Calculated properties

formula & symmetry & system & method & remark & result \\
\hline
α-gallium nitride & - & manganese-fluorine pair (Mn_Ga–F_N), overall spin moment 4 μB when the defect charge is +2, 5 μB when it is +1 & r2SCAN + one-dimensional multiphonon theory with HSE06 coupling & from an extrapolated curve; other routes probably dominate; such values missed their lab check badly, and real capture can be far faster & direct non-radiative multiphonon capture cross-section for electrons at 300 K, defect initially in charge state +2 2.9e-18 cm² \\
wurtzite zinc oxide & P6₃mc, No. 186 & cobalt at the zinc position, overall spin moment 4 μB when the defect charge is +1, 3 μB when it is 0 & r2SCAN + one-dimensional multiphonon theory with HSE06 coupling & other routes probably dominate; depends on where the coupling is taken; such values missed their lab check badly, and real capture can be far faster & direct non-radiative multiphonon capture cross-section for electrons at 300 K, defect initially in charge state +1 1.7e-17 cm² \\
beta-gallium oxide & C2/m, No. 12 & molybdenum at the gallium position, Ga site, CN = 6 (O), d_avg = 2.00 Å, M = 0 μB (q = +3), 1 μB (q = +2), metastable at q = +3 & r2SCAN + one-dimensional multiphonon theory with HSE06 coupling & other routes probably dominate; depends on where the coupling is taken; such values missed their lab check badly, and real capture can be far faster & direct non-radiative multiphonon capture cross-section for electrons at 300 K, defect initially in charge state +3 2.3e-20 cm² \\
cubic gallium arsenide & - & bismuth at the gallium position, overall spin moment 1 μB when the defect charge is +1, 0 μB when it is 0 & HISS + one-dimensional multiphonon theory with HSE06 coupling & other routes probably dominate; such values missed their lab check badly, and real capture can be far faster & direct non-radiative multiphonon capture cross-section for electrons at 300 K, defect initially in charge state +1 1.5e-22 cm² \\
HfO2 & Pca21 & W on Hf's site, net spin 2 μB at charge -2 and 1 μB at charge -3 & HISS + one-dimensional multiphonon theory with HSE06 coupling & one charge is never the lowest (negative U); depends on where the coupling is taken; such values missed their lab check badly, and real capture can be far faster & direct non-radiative multiphonon capture cross-section for electrons at 300 K, defect initially in charge state -2 1.5e-18 cm² \\
silicon-I & - & complex formed by vanadium at an interstitial site and substitutional gold, overall spin moment 2 μB when the defect charge is +2, 1 μB when it is +1 & DD-r2SCAN + one-dimensional multiphonon theory with HSE06 coupling & may be a broken-symmetry spin state; such values missed their lab check badly, and real capture can be far faster & hole-capture cross section of the +1 charge state at 300 K, direct multiphonon process 3.7e-16 cm² \\
3C-silicon carbide & - & silver at the silicon position, overall spin moment 2 μB when the defect charge is +1, 3 μB when it is 0 & r2SCAN + one-dimensional multiphonon theory with HSE06 coupling & the carrier changes its orbital on the way; other routes probably dominate; such values missed their lab check badly, and real capture can be far faster & direct non-radiative multiphonon capture cross-section for electrons at 300 K, defect initially in charge state +1 1.4e-23 cm² \\
bixbyite In2O3 & Ia-3 & Mo on In's site next to a vacancy of In, on the In site with 6 O neighbours at a mean 2.19 Å and the In site with 6 O neighbours at a mean 2.19 Å, net spin 1 μB at charge +3 and 0 μB at charge +2 & DD-r2SCAN + one-dimensional multiphonon theory with HSE06 coupling & one charge is never the lowest (negative U); from an extrapolated curve; other routes probably dominate; such values missed their lab check badly, and real capture can be far faster & direct non-radiative multiphonon capture cross-section for electrons at 300 K, defect initially in charge state +3 3.6e-15 cm² \\
monoclinic zirconia & - & arsenic at the zirconium position, overall spin moment 0 μB when the defect charge is +1, 1 μB when it is 0 & DD-r2SCAN + one-dimensional multiphonon theory with HSE06 coupling & one charge is never the lowest (negative U); one vibration describes it poorly; the carrier changes its orbital on the way; from an extrapolated curve; other routes probably dominate; near or past the s-wave limit, so it only shows fast capture; such values missed their lab check badly, and real capture can be far faster & direct non-radiative multiphonon capture cross-section for electrons at 300 K, defect initially in charge state +1 5.2e-15 cm² \\
β-silicon nitride & P6₃/m, No. 176 & vacancy-boron pair (Vac_N–B_Si), N site with 3 Si ligands, mean bond length 1.73 Å, net spin moment 1 μB when the charge is +1 and 0 μB when it is 0 & HISS + one-dimensional multiphonon theory with HSE06 coupling & one charge is never the lowest (negative U); such values missed their lab check badly, and real capture can be far faster & hole-capture cross section of the 0 charge state at 300 K, direct multiphonon process 4.6e-16 cm² \\
cubic diamond (carbon) & - & boron-vacancy complex (Vac_C–B_C), overall spin moment 2 μB when the defect charge is -1, 1 μB when it is -2 & DD-r2SCAN + one-dimensional multiphonon theory with HSE06 coupling & the pair isn't bound at some charges; from an extrapolated curve; other routes probably dominate; such values missed their lab check badly, and real capture can be far faster & direct non-radiative multiphonon capture cross-section for electrons at 300 K, defect initially in charge state -1 1.6e-24 cm² \\
w-aluminum nitride & - & vacancy-silicon pair (Vac_N–Si_Al), net spin moment: 1 μB for charge +3, 0 μB for charge +2, metastable defect configuration for charge +3 & HISS + one-dimensional multiphonon theory with HSE06 coupling & one charge is never the lowest (negative U); the pair isn't bound at some charges; the repulsion is overstated; such values missed their lab check badly, and real capture can be far faster & hole-capture cross section of the +2 charge state at 300 K, direct multiphonon process 5.4e-22 cm² \\
anatase titanium dioxide & I4₁/amd, No. 141 & titanium vacancy defect, overall spin moment 1 μB when the defect charge is -3, 0 μB when it is -4 & r2SCAN + one-dimensional multiphonon theory with HSE06 coupling & one charge is never the lowest (negative U); such values missed their lab check badly, and real capture can be far faster & direct non-radiative multiphonon capture cross-section for electrons at 300 K, defect initially in charge state -3 1.9e-20 cm² \\
A-lanthanum oxide & - & carbon at the oxygen position, net spin moment: 0 μB for charge +4, 1 μB for charge +3, metastable defect configuration for charge +3 & HISS + one-dimensional multiphonon theory with HSE06 coupling & it has rearranged away from the named sites; one charge is never the lowest (negative U); from an extrapolated curve; depends on where the coupling is taken; such values missed their lab check badly, and real capture can be far faster & direct non-radiative multiphonon capture cross-section for electrons at 300 K, defect initially in charge state +4 1e-14 cm² \\
tetragonal SrTiO3 & I4/mcm & Cr on Ti's site, net spin 0 μB at charge +2 and 1 μB at charge +1 & HSE06 + one-dimensional multiphonon theory & the same atoms are lower as another defect; depends on the cell's size; may include a distortion of the host itself; other routes probably dominate; such values missed their lab check badly, and real capture can be far faster & hole-capture cross section of the +1 charge state at 300 K, direct multiphonon process 6.9e-18 cm²; hole-capture cross section of the +1 charge state at 150 K, direct multiphonon process 7.6e-18 cm²; hole-capture cross section of the +1 charge state at 450 K, direct multiphonon process 6.5e-18 cm²; nonradiative hole capture coefficient at 300 K, direct multiphonon emission, for a centre initially in charge state +1 4.5e-11 cm³/s; activation energy of the hole capture cross section near 300 K for charge state +1 0.00 eV \\
zinc-blende Si₀.₅Ge₀.₅ & - & iridium at the silicon position, ordered alloy, total magnetic moment 0 μB for q = +1 and 1 μB for q = 0 & HSE06 + one-dimensional multiphonon theory & from an extrapolated curve; other routes probably dominate; such values missed their lab check badly, and real capture can be far faster & direct non-radiative multiphonon capture cross-section for electrons at 300 K, defect initially in charge state +1 2.9e-20 cm²; direct non-radiative multiphonon capture cross-section for electrons at 150 K, defect initially in charge state +1 1.2e-23 cm²; direct non-radiative multiphonon capture cross-section for electrons at 450 K, defect initially in charge state +1 1.2e-18 cm²; electron capture coefficient Cn at 300 K by direct multiphonon capture, initial charge state +1 5.9e-13 cm³/s; Ea of the electron capture cross section around 300 K, defect initially in charge state +1 0.27 eV \\
cubic boron nitride & - & nitrogen-on-boron antisite defect, overall spin moment 1 μB when the defect charge is +1, 0 μB when it is 0 & DD-r2SCAN + one-dimensional multiphonon theory with HSE06 coupling & depends on where the coupling is taken; such values missed their lab check badly, and real capture can be far faster & hole-capture cross section of the 0 charge state at 300 K, direct multiphonon process 7.7e-24 cm² \\
rutile GeO2 & P42/mnm & Mo on Ge's site, net spin 2 μB at charge 0 and 3 μB at charge -1 & HISS + one-dimensional multiphonon theory with HSE06 coupling & other routes probably dominate; such values missed their lab check badly, and real capture can be far faster & direct non-radiative multiphonon capture cross-section for electrons at 300 K, defect initially in charge state 0 1.1e-22 cm² \\
zinc-blende GaP & F-43m & Cl on P's site, net spin 0 μB at charge +2 and 1 μB at charge +1 & HSE06 + one-dimensional multiphonon theory & one charge is never the lowest (negative U); other routes probably dominate; such values missed their lab check badly, and real capture can be far faster & direct non-radiative multiphonon capture cross-section for electrons at 300 K, defect initially in charge state +2 1e-22 cm²; direct non-radiative multiphonon capture cross-section for electrons at 150 K, defect initially in charge state +2 1.9e-23 cm²; direct non-radiative multiphonon capture cross-section for electrons at 450 K, defect initially in charge state +2 7e-22 cm²; electron capture coefficient Cn at 300 K by direct multiphonon capture, initial charge state +2 1.9e-15 cm³/s; Ea of the electron capture cross section around 300 K, defect initially in charge state +2 0.10 eV \\
IGZO & P2/m, No. 10 & oxygen-aluminum pair (Oᵢ–Al_Ga), ordered cation arrangement, net magnetization 1 μB (q = -1), 0 μB (q = -2), local-minimum rather than ground-state structure for q = -2 & r2SCAN + one-dimensional multiphonon theory with HSE06 coupling & one charge is never the lowest (negative U); the pair isn't bound at some charges; one vibration describes it poorly; such values missed their lab check badly, and real capture can be far faster & direct non-radiative multiphonon capture cross-section for electrons at 300 K, defect initially in charge state -1 2.5e-21 cm² \\
ordered Hf₀.₅Zr₀.₅O₂ & Pc, No. 7 & carbon at the oxygen position, O site, 2 Hf + 2 Zr neighbours at a mean 2.19 Å, net moment 1 μB at charge +3 and 0 μB at charge +2 & r2SCAN + one-dimensional multiphonon theory with HSE06 coupling & it has rearranged away from the named sites; other routes probably dominate; such values missed their lab check badly, and real capture can be far faster & direct non-radiative multiphonon capture cross-section for electrons at 300 K, defect initially in charge state +3 6.4e-18 cm² \\
rhombohedral LaAlO3 & R-3c & vacancy of Al, net spin 1 μB at charge 0 and 0 μB at charge -1 & DD-r2SCAN + one-dimensional multiphonon theory with HSE06 coupling & the same atoms are lower as another defect; one charge is never the lowest (negative U); the carrier changes its orbital on the way; from an extrapolated curve; near or past the s-wave limit, so it only shows fast capture; such values missed their lab check badly, and real capture can be far faster & hole-capture cross section of the -1 charge state at 300 K, direct multiphonon process 6.8e-14 cm² \\
B3 aluminum arsenide & - & vanadium at the aluminum position, overall spin moment 2 μB when the defect charge is 0, 3 μB when it is -1 & r2SCAN + one-dimensional multiphonon theory with HSE06 coupling & from an extrapolated curve; such values missed their lab check badly, and real capture can be far faster & direct non-radiative multiphonon capture cross-section for electrons at 300 K, defect initially in charge state 0 8.9e-15 cm² \\
wurtzite beryllium oxide & P6₃mc, No. 186 & boron at the beryllium position, overall spin moment 1 μB when the defect charge is 0, 0 μB when it is -1 & r2SCAN + one-dimensional multiphonon theory with HSE06 coupling & one charge is never the lowest (negative U); such values missed their lab check badly, and real capture can be far faster & direct non-radiative multiphonon capture cross-section for electrons at 300 K, defect initially in charge state 0 9.7e-15 cm² \\
alpha-quartz SiO2 & P3221 & C on O's site next to a vacancy of O, net spin 1 μB at charge +1 and 2 μB at charge 0 & r2SCAN + one-dimensional multiphonon theory with HSE06 coupling & the spin is unsure; a lower electronic state was found; the carrier changes its orbital on the way; one vibration describes it poorly; such values missed their lab check badly, and real capture can be far faster & hole-capture cross section of the 0 charge state at 300 K, direct multiphonon process 3.7e-18 cm² \\
corundum (alumina) & - & silicon at the aluminum position, overall spin moment 0 μB when the defect charge is +1, 1 μB when it is 0 & DD-r2SCAN + one-dimensional multiphonon theory with HSE06 coupling & one charge is never the lowest (negative U); from an extrapolated curve; other routes probably dominate; such values missed their lab check badly, and real capture can be far faster & direct non-radiative multiphonon capture cross-section for electrons at 300 K, defect initially in charge state +1 1e-15 cm² \\
ZB indium phosphide & - & phosphorus-on-indium antisite defect, overall spin moment 0 μB when the defect charge is +2, 1 μB when it is +1 & r2SCAN + one-dimensional multiphonon theory with HSE06 coupling & from an extrapolated curve; near or past the s-wave limit, so it only shows fast capture; depends on where the coupling is taken; such values missed their lab check badly, and real capture can be far faster & direct non-radiative multiphonon capture cross-section for electrons at 300 K, defect initially in charge state +2 1.9e-12 cm² \\
magnesium oxide & Fm3̄m, No. 225 & carbon at the oxygen position, overall spin moment 1 μB when the defect charge is -1, 0 μB when it is -2 & HISS + one-dimensional multiphonon theory with HSE06 coupling & other routes probably dominate; depends on where the coupling is taken; such values missed their lab check badly, and real capture can be far faster & direct non-radiative multiphonon capture cross-section for electrons at 300 K, defect initially in charge state -1 4.5e-24 cm² \\
cubic yttrium oxide & - & yttrium vacancy defect, Y site with 6 O ligands, mean bond length 2.28 Å, net spin moment 2 μB when the charge is +1 and 1 μB when it is 0 & DD-r2SCAN + one-dimensional multiphonon theory with HSE06 coupling & the carrier changes its orbital on the way; the host also self-traps holes; from an extrapolated curve; such values missed their lab check badly, and real capture can be far faster & hole-capture cross section of the 0 charge state at 300 K, direct multiphonon process 3.4e-15 cm² \\
rutile SnO2 & P42/mnm & C on O's site, net spin 0 μB at charge 0 and 1 μB at charge -1 & HISS + one-dimensional multiphonon theory with HSE06 coupling & one charge is never the lowest (negative U); a lower electronic state was found; other routes probably dominate; such values missed their lab check badly, and real capture can be far faster & direct non-radiative multiphonon capture cross-section for electrons at 300 K, defect initially in charge state 0 1.1e-19 cm²; hole-capture cross section of the -1 charge state at 300 K, direct multiphonon process 2.8e-22 cm² \\
sinoite (disilicon dinitride oxide) & - & titanium at the silicon position, overall spin moment 0 μB when the defect charge is 0, 1 μB when it is -1 & HISS + one-dimensional multiphonon theory with HSE06 coupling & such values missed their lab check badly, and real capture can be far faster & direct non-radiative multiphonon capture cross-section for electrons at 300 K, defect initially in charge state 0 2.3e-23 cm² \\
hafnon (hafnium silicate) & - & vanadium at the hafnium position, overall spin moment 2 μB when the defect charge is -1, 3 μB when it is -2 & r2SCAN + one-dimensional multiphonon theory with HSE06 coupling & from an extrapolated curve; the repulsion is overstated; such values missed their lab check badly, and real capture can be far faster & direct non-radiative multiphonon capture cross-section for electrons at 300 K, defect initially in charge state -1 1.8e-20 cm² \\